{"compound": "monoclinic BiHgBa2P", "space_group": "P2_1/m", "method": "r2SCAN+rVV10", "calculated lowest direct bandgap [eV]": 0.31, "bandgap calculated with spin–orbit coupling (SOC) [eV]": 0.24}
{"compound": "NaCu2AsS4", "space_group": "I-42m", "method": "DFT-r2SCAN", "calculated lowest direct bandgap [eV]": 1.07}
{"compound": "triclinic C24H16HgMn2N4S6Sb2", "space_group": "P-1", "method": "r2SCAN+rVV10", "calculated lowest direct bandgap [eV]": 0.99, "bandgap calculated with spin–orbit coupling (SOC) [eV]": 0.98}
{"compound": "triclinic C26H28Cl2CuN4Se4", "space_group": "P-1", "method": "DFT-HSE06", "calculated lowest direct bandgap [eV]": 2.83}
{"compound": "monoclinic SrBa5O6", "space_group": "C2/m", "method": "DFT-HSE06", "calculated lowest direct bandgap [eV]": 3.48, "bandgap calculated with spin–orbit coupling (SOC) [eV]": 3.45}
{"compound": "Ta2Ir2InSb", "space_group": "I-42d", "method": "DFT-HSE06", "calculated lowest direct bandgap [eV]": 1.40, "bandgap calculated with spin–orbit coupling (SOC) [eV]": 1.40, "calculated smallest direct gap including spin–orbit coupling (SOC) [eV]": 1.40}
{"compound": "TlCaF5", "space_group": "C2/c", "method": "DFT-HSE06", "calculated lowest direct bandgap [eV]": 5.32, "bandgap calculated with spin–orbit coupling (SOC) [eV]": 5.30, "calculated smallest direct gap including spin–orbit coupling (SOC) [eV]": 5.30}
{"compound": "RbMgRuBr6", "space_group": "P312", "method": "DFT-HSE06", "calculated lowest direct bandgap [eV]": 1.88}